Calculated properties

| crystal | symmetry | case | method | remark | result |
|---|---|---|---|---|---|
| methyl-terminated OSG (SiCOH) with Me/Si ≈ 0.67 (Si<sub>27</sub>C<sub>18</sub>O<sub>45</sub>H<sub>54</sub> cell) | - | one Xe atom, at the transition state in the bottleneck of one simulation cell, centered 1.8 Å from the nearest atom of the unperturbed glass, shortest contact Xe···H 2.89 Å | r2SCAN+rVV10 | the glass is a bond-switching model; the top is approximate, as no saddle converged | Bader charge of Xe 0.03 e; largest displacement of an atom of the glass 1.94 Å; strain energy of the glass 0.45 eV |
| amorphous SiC:H dielectric whose H atomic fraction is 42% (represented by Si<sub>40</sub>C<sub>44</sub>H<sub>60</sub>) | - | one H2 molecule, at the minimum-energy site of one simulation cell, centre 2.37 Å from the closest atom of the guest-free glass, closest contact H···H = 2.11 Å | r2SCAN+rVV10 | not checked against measurements; the glass is a bond-switching model | solution energy (from the free gas, negative if bound) -0.08 eV; zero-point correction to the solution energy 0.08 eV |
| adsorbate-free Ru(0001) versus β-phase Si<sub>3</sub>N<sub>4</sub>(0001) with coverages of 6.0 OH nm⁻² and 6.0 NH nm⁻² | - | initial uptake of bis(acetylacetonato)dicarbonylruthenium with no inhibitor, at 10 Pa precursor | transition-state theory on r2SCAN+rVV10 (no better than guessing on published processes) | this method missed its lab check on sticking probabilities; first steps on ideal surfaces, not a film's selectivity; the slab has a lower form; this approach missed its lab check on selectivity; uptake on Ru(0001) may be too high; uptake on hydroxylated Si3N4 may be too low | log10 of the uptake rate on Ru(0001) over that on hydroxylated Si3N4 (150 °C) 11.5; log10 of the uptake rate on Ru(0001) over that on hydroxylated Si3N4 (250 °C) 10.1; log10 of the uptake rate on Ru(0001) over that on hydroxylated Si3N4 (350 °C) 9.5 |
| the gas-phase ligand exchange SnCl4 + SiH2Cl2 → SnHCl3 + SiHCl3 | - | - | r2SCAN-D4//ωB97X-D3(BJ) | not checked against measurements | activation enthalpy at 298 K (from separated reactants, singlet path) 113.9 kJ/mol |
| amorphous multicomponent oxide with In, Ga and Zn cations in a mole ratio of 4:2:3 | - | O atom (bonded to 2 In and 2 Zn at 2.02 to 2.24 Å), quenched sample no. 4, free of defects | r2SCAN with semicore states | such values missed their lab check; a learned potential made the glass; the sign means little, as η is near 1 | quadrupole coupling C_Q of ¹⁷O -2.62 MHz |
| amorphous InGaZnO4 of low density (4.75 g/cm³) | - | 10 O atoms (those within 4 Å of the defect) at an O vacancy (charge 0; the missing O was bonded to 1 In, 1 Ga and 1 Zn; nearest metals Ga at 1.5 Å, In at 1.9 Å, Zn at 2.2 Å, Ga at 3.3 Å and Ga at 3.4 Å) | DFT-r2SCAN | not checked against measurements; a learned potential made the glass | mean initial-state O 1s binding-energy shift (relative to the same atoms without the defect) 0.06 eV |
| β-Si<sub>3</sub>N<sub>4</sub>(0001) with 6.0 × 10¹⁴ OH/cm² and 6.0 × 10¹⁴ NH/cm² | - | etch step (*N)SiF3 + HF(g) → *NH + SiF4(g) (HF breaking the last Si-N back bond; once the site has reacted with 2 HF), supercell cross-section 1.50 nm² | HSE06-D3(BJ)//r2SCAN+rVV10 | one edge is a state of the slab's back; the reference surface relaxed to a lower form; the surface is metastable, as it has a lower form | theoretical gap of the thin slab with its surface states (before the step) 5.02 eV; highest occupied level of the slab (before the step, relative to vacuum) -7.38 eV; lowest unoccupied level of the slab (before the step, relative to vacuum) -2.36 eV; theoretical gap of the thin slab with its surface states (after the step, with any gaseous product gone) 5.02 eV; highest occupied level of the slab (after the step, with any gaseous product gone, relative to vacuum) -7.06 eV; lowest unoccupied level of the slab (after the step, with any gaseous product gone, relative to vacuum) -2.04 eV |
| Si | - | substitutional Ge, neutral charge state | DFT-PBEsol | - | on-site force constant of Ge (in any direction) 12.4 eV/Å² |
| zinc oxide (ZnO) | - | zinc–oxygen divacancy (V<sub>Zn</sub>–V<sub>O</sub>), charge +1, spin 1/2, about C1 symmetry, nucleus: O with 4 Zn at 1.96 to 1.98 Å, 3.02 Å from the atom with the most spin | DFT-HSE06 | - | net p spin on the atom (in its PAW sphere) 0.026 electrons |
| clean W(100) surface | - | one impact of a neutral 15 eV He atom, incident along the normal, on a line that passes 0.53 Å from W at the top and 1.73 Å from W 1.5 Å below the top, slab at 0 K, at the moment of the greatest force on the projectile | DFT-r2SCAN | not checked against measurements; one trajectory, not a mean | potential energy (relative to the slab at rest and the projectile far away) 12.10 eV |
| bare W(110) vs. amorphous Si<sub>3</sub>N<sub>4</sub> (4.3 nm⁻² NH<sub>2</sub>, 4.3 nm⁻² NH) | - | initial uptake of bis(ethylbenzene)molybdenum after the inhibitor aniline (100 Pa; a layer with a one-molecule gap in each cell wherever it stays), at 10 Pa precursor | transition-state theory on r2SCAN+rVV10 (no better than guessing on published processes) | this method missed its lab check on sticking probabilities; first steps on ideal surfaces, not a film's selectivity; one patch of a glass that a learned potential made; the slab has a lower form; this approach missed its lab check on selectivity; uptake on Si3N4 is rough; uptake on W(110) may be too high | log10 of the uptake rate on W(110) over that on Si3N4 (150 °C) 18.2; log10 of the uptake rate on W(110) over that on Si3N4 (250 °C) 16.1; log10 of the uptake rate on W(110) over that on Si3N4 (350 °C) 14.6 |
| polar orthorhombic (Pca21) ZrO2 with La on 6.25% of the cation sites and Nb on 6.25% of the cation sites | - | stress-free, one quasi-random Zr28La2Nb2O64 cell, uniform polarization reversal through the tetragonal structure | r2SCAN+rVV10 | not checked against measurements; probably an upper bound | switching barrier 23.4 meV per formula unit |
| methyl-terminated amorphous SiO<sub>2</sub> with residual OH (2.8 Si-CH<sub>3</sub> and 1.4 OH per nm²), a model of SiOCH | - | (ethylcyclopentadienyl)(pyrrolyl)ruthenium adsorbed on a full inhibitor layer of bis(dimethylamino)dimethylsilane (bound by SiMe2(NMe2)2 + H* → SiC4H12N* + C2H7N; 0.7 per nm²), simulation cell cross-section 1.45 nm² | transition-state theory on rev-vdW-DF2//r2SCAN+rVV10 | not checked against measurements; one patch of a glass that a learned potential made; the slab may have a lower form; with estimated vibrations | Arrhenius activation energy of molecular desorption (250 °C) 0.53 eV; log10 of the rate constant of molecular desorption in s⁻¹ (150 °C) 11.6; log10 of the rate constant of molecular desorption in s⁻¹ (250 °C) 12.9 |
| monoclinic ZrO2 | P21/c | Cr on Zr's site, net spin 2 μB at charge 0 and 3 μB at charge -1 | DFT-HSE06 | such values missed their lab check | relaxation energy (charge 0, from the geometry of charge -1) 1.09 eV; Huang Rhys factor (charge 0, from the geometry of charge -1) 22; effective phonon energy (charge 0, along the 0/-1 configuration coordinate) 44 meV; relaxation energy (charge -1, from the geometry of charge 0) 1.33 eV; Huang Rhys factor (charge -1, from the geometry of charge 0) 29; effective phonon energy (charge -1, along the 0/-1 configuration coordinate) 41 meV |
| NH<sub>2</sub> adlayer/β-Mo<sub>2</sub>N(001) (Mo/N-terminated) | - | cell cross-section 1.08 nm^2 | RPBE//rev-vdW-DF2 | not checked against measurements | mean formation energy per adsorbate (10.2 per nm², against NH3(g) and H2(g)) -0.22 eV; mean formation energy per adsorbate (11.1 per nm², against NH3(g) and H2(g)) -0.13 eV; mean formation energy per adsorbate (12.0 per nm², against NH3(g) and H2(g)) 0.01 eV |
| hydroxylated monoclinic HfO2(-111), with 2.3 terminal OH and 2.3 bridging OH per nm² | - | band of the antisymmetric deformation of CH3 bonded to Si (6 modes per cell) at the reacting site after the step O-H* + SiMe3Cl → O-SiMe3* + HCl, 1.3 nm² cell | rev-vdW-DF2 | such values missed their lab check in r2SCAN+rVV10; the product may have lower forms | harmonic wavenumber (intensity-weighted mean) 1416 cm-1 |